* Ni₂In₃ intermetallic, (0001) surface slab, about 10 Å thick, with gold in place of the outermost indium: PBEsol near-Fermi-level density of states (DOS, window half-width ≈ 0.2 eV) 0.567 states/eV per atom
* Ni₃Al₄ intermetallic [C2/m], (001) slab, 9.1 Å slab: PBEsol near-Fermi-level density of states (DOS, window half-width ≈ 0.2 eV) 0.535 states/eV per atom
* ordered Hf₀.₂₅Ti₀.₇₅, (0001) surface slab, about 9 Å thick, with zirconium in place of the outermost hafnium: LDA near-Fermi-level density of states (DOS, window half-width ≈ 0.2 eV) 1.594 states/eV per atom
* Au₃Ag₂ intermetallic [Immm], (001) slab, 14.3 Å slab: PBE near-Fermi-level density of states (DOS, window half-width ≈ 0.2 eV) 0.256 states/eV per atom
* PbSi2Ge3 [Imm2], (010) surface, 12.2 Å film: PBEsol near-Fermi-level density of states (DOS, window half-width ≈ 0.2 eV) 0.202 states/eV per atom
* (001) CrB-type tantalum monoboride surface, 7.9 Å slab: r2SCAN near-Fermi-level density of states (DOS, window half-width ≈ 0.2 eV) 0.218 states/eV per atom
* MnNi₂Ge₂ (manganese nickel germanide) [Cmcm], (001) slab, 9.9 Å slab: PBE near-Fermi-level density of states (DOS, window half-width ≈ 0.2 eV) 0.597 states/eV per atom, spin polarization P close to the Fermi level -7.57 %, largest single-site spin moment (m_max) 3.161 Bohr magnetons
* Co₂FeAl intermetallic [Fm3̄m], (110) slab, 6.0 Å slab: WC near-Fermi-level density of states (DOS, window half-width ≈ 0.2 eV) 0.808 states/eV per atom, spin polarization P close to the Fermi level -45.66 %, largest single-site spin moment (m_max) 2.763 Bohr magnetons
* ScHf₃ intermetallic [P6₃/mmc]: revPBE near-Fermi-level density of states (DOS, window half-width ≈ 0.2 eV) 0.732 states/eV per atom
* MoCoSi (molybdenum cobalt silicide) [F4̄3m], (110) slab, 3.9 Å slab: PBEsol near-Fermi-level density of states (DOS, window half-width ≈ 0.2 eV) 1.131 states/eV per atom, largest single-site spin moment (m_max) 0.168 Bohr magnetons
* VMoN₂ (vanadium molybdenum nitride) [P6̄m2], (112̄0) slab, 4.2 Å slab: PBEsol near-Fermi-level density of states (DOS, window half-width ≈ 0.2 eV) 0.605 states/eV per atom
* (112̄0) ordered Ga₀.₂₅Al₀.₇₅As surface [P3̄m1], 9.3 Å slab: PBEsol near-Fermi-level density of states (DOS, window half-width ≈ 0.2 eV) 0.351 states/eV per atom
* Pb₃C₂Ge [P3m1]: r2SCAN near-Fermi-level density of states (DOS, window half-width ≈ 0.2 eV) 0.213 states/eV per atom
* (100) Cu3Ti-type SnCu₃ surface, 4.3 Å slab: PBEsol (remark: doubtful) near-Fermi-level density of states (DOS, window half-width ≈ 0.2 eV) 0.447 states/eV per atom
* W₂Mo₅ intermetallic [C2/m]: PBE near-Fermi-level density of states (DOS, window half-width ≈ 0.2 eV) 0.565 states/eV per atom
* FePtSi4 [R-3m], (11-20) surface, 7.6 Å film: PBEsol (remark: doubtful) near-Fermi-level density of states (DOS, window half-width ≈ 0.2 eV) 0.517 states/eV per atom